Relaxed structures from a DFT study of the aqueous cleavage of the In-O bond of InF2(H2O)-OIn(OH)2(H2O) (a cluster model of In2O3) by HF; 3 further explicit waters

They can include metastable forms and fragments. Learned potentials proposed many of the starting structures.

The products' complex (3 F, 13 H, 2 In and 8 O atoms, singlet), relaxed in B3LYP-D4 in a continuum of water:
26
pbc="F F F"
O 3.724 -1.936 0.487
In 1.937 -1.105 -0.085
O 2.009 -2.23 -2.137
O 0.09 -1.96 0.348
O 1.787 -0.032 1.902
In -1.684 1.74 0.663
O -1.829 -0.441 0.99
F -1.733 3.73 0.122
F 0.162 1.902 1.654
F -2.81 2.006 2.376
O -0.716 1.254 -1.264
O 1.749 0.64 -1.211
O -3.61 1.441 -0.564
H 4.131 -2.38 -0.272
H 1.997 -3.199 -2.052
H -0.192 -2.544 -0.373
H -1.029 -1.047 0.717
H -2.051 -0.669 1.906
H 1.261 -2.015 -2.719
H -4.125 0.67 -0.271
H 0.292 1.014 -1.234
H 2.636 0.327 2.203
H -4.222 2.195 -0.515
H 2.228 1.366 -0.781
H -1.159 0.524 -1.726
H 1.155 0.75 1.836

The reactants' complex (3 F, 13 H, 2 In and 8 O atoms, singlet), relaxed in B3LYP-D4 in a continuum of water:
26
pbc="F F F"
O -2.196 0.154 1.423
In -1.54 1.262 -0.211
O -0.211 2.489 1.153
O -2.484 -0.374 -1.531
O 0.288 0.444 -0.947
In 0.941 -1.48 -0.217
O 0.039 -1.126 1.793
F -0.819 -2.307 -1.001
F 1.772 -3.276 0.309
F 1.467 0.999 2.335
O 2.717 -0.323 0.573
O 2.062 -1.684 -2.188
O -2.484 2.768 -1.215
H -2.953 -0.397 1.171
H -0.7 2.984 1.829
H -1.904 -1.179 -1.41
H -2.456 -0.163 -2.479
H -0.896 -0.74 1.695
H 0.465 1.914 1.651
H 0.558 -0.362 2.173
H 2.349 0.268 1.309
H 1.008 1.091 -0.882
H 2.061 -2.584 -2.558
H -2.181 3.622 -0.87
H 3.392 -0.888 0.982
H 1.706 -1.112 -2.889
